Calculated properties

With DFT-PBEsol, we obtain for Li4CuNBrCl (Imm2) (remark: doubtful) a harmonic mean of the directional hole effective masses of 1.063 m0.
With DFT-r2SCAN, we obtain for In4BP5 (I-4m2) a harmonic mean of the directional hole effective masses of 0.175 m0.
Calculations on Y₂GeMoO₈ (I-4, no. 82) with DFT-PBEsol (remark: doubtful) yield a harmonic mean of the directional hole effective masses of 2.896 m0.
With mBJ, we obtain for MgPb3S3Se (R3m) a harmonic mean of the directional hole effective masses of 0.249 m0.
With r2SCAN+D4, we obtain for Rb₄AuBr₃ (Cmmm, no. 65) (remark: doubtful) a harmonic mean of the directional hole effective masses of 3.610 m0.
With mBJ, we obtain for Al₂GeS (I-42d, no. 122) (remark: doubtful) a harmonic mean of the directional hole effective masses of 0.643 m0.
With DFT-r2SCAN, we obtain for NaAuBaSe2 (P2/c) a harmonic mean of the directional hole effective masses of 0.723 m0.
Calculations on RbMg₄Sb₃ (P4/mmm, no. 123) with DFT-PBEsol yield a harmonic mean of the directional hole effective masses of 0.522 m0, an arithmetic mean of the Voigt and Reuss shear moduli of 12.45 GPa, a VRH Young's modulus of 31.65 GPa, an elastic modulus C11 of 61.29 GPa and an elastic modulus C12 of 9.68 GPa.